hafnium oxide (HfO2) (space group #137), (100) slab, 10.8 Å film; PBE; electron affinity (EA): 2.00 eV; vs measured: HfO2 (phase not stated): electron affinity 2.7 eV